Nb3GaSi(121) [Pmc21] by the study of adsorption in HSE06 (starting from r2SCAN's structures) (remark: on one of two sides that nearly tie) -> HSE06 adsorption energy of H -1.392 eV
ThNi5Si3(113) [Cmcm] by the study of adsorption in HSE06 (starting from r2SCAN's structures) -> HSE06 adsorption energy of H -0.87 eV, adsorption energy E_ads of CO calculated with the HSE06 hybrid functional -2.02 eV, ΔE_ads(H) − ΔE_ads(CO) (HSE06) 1.15 eV
AlB2-type NbB2(0001) [P6/mmm] by the study of adsorption in HSE06 (starting from r2SCAN's structures) -> HSE06 adsorption energy of H -1.22 eV
Zr2BN(100) [I41/amd] by the study of adsorption in HSE06 (starting from r2SCAN's structures) -> HSE06 adsorption energy of H -0.88 eV
KGaTe2(110) [I-42d] by the study of adsorption in HSE06 (starting from r2SCAN's structures) -> HSE06 adsorption energy of H 0.77 eV
Rb2Cu2ZrS4(001) [P42/mcm], slab: large by the study of adsorption in HSE06 (starting from r2SCAN+rVV10's structures) -> HSE06 adsorption energy of H 1.28 eV
Pd13Ge2 [P-1], (11-2) surface by the study of adsorption in HSE06 (starting from r2SCAN's structures) -> HSE06 adsorption energy of H -0.84 eV, HSE06 adsorption energy of S -1.741 eV, difference in adsorption energies (H minus S) at the HSE06 level 0.90 eV
Ca5Al2Sb6(110) [Pbam], slab: large by the study of adsorption in HSE06 (starting from r2SCAN+rVV10's structures) -> HSE06 adsorption energy of H -0.41 eV
Ti2CN [P4/mmm], (110) surface by the study of adsorption in HSE06 (starting from r2SCAN's structures) -> HSE06 adsorption energy of H 0.08 eV, HSE06 adsorption energy of N 0.23 eV, difference in adsorption energies (H minus N) at the HSE06 level -0.145 eV
AgCdInSe3(010) [Cm] by the study of adsorption in HSE06 (starting from r2SCAN+rVV10's structures) (remark: at this coverage) -> HSE06 adsorption energy of H 1.29 eV
HgBeTe2(110) [I-42d], slab: large by the study of adsorption in HSE06 (starting from r2SCAN's structures) (remark: at this coverage) -> HSE06 adsorption energy of H 1.30 eV
AlTi4N3(10-10) [P63/mmc] by the study of adsorption in HSE06 (starting from r2SCAN's structures) -> HSE06 adsorption energy of H -0.82 eV, adsorption energy E_ads of OH calculated with the HSE06 hybrid functional -1.768 eV, ΔE_ads(H) − ΔE_ads(OH) (HSE06) 0.94 eV
La2PdCu3(111) [Fmmm] by the study of adsorption in HSE06 (starting from r2SCAN's structures) -> HSE06 adsorption energy of H -0.729 eV, adsorption energy E_ads of CO calculated with the HSE06 hybrid functional -1.06 eV, ΔE_ads(H) − ΔE_ads(CO) (HSE06) 0.33 eV
WMoB(100) [Fmmm] by the study of adsorption in HSE06 (starting from r2SCAN's structures) -> HSE06 adsorption energy of H -1.09 eV
LiLa2FeO6(0001) [R-3] by the study of adsorption in HSE06 (starting from r2SCAN's structures) -> HSE06 adsorption energy of H -2.00 eV
Cs2ZnSe2 [Ibam], (010) surface by the study of adsorption in HSE06 (starting from r2SCAN+rVV10's structures) -> HSE06 adsorption energy of H 1.83 eV